Simulation summary

Crystal	Symmetry	Theory	Density of states within about 0.2 eV of the Fermi level [states/eV per atom]
LiCa2GaO4	#123	PBE	0.188
YAu2P2	#139	PBEsol	0.391